- ordered Ta0.75Nb0.25N (space group #5): RPBE theoretical band gap 0.50 eV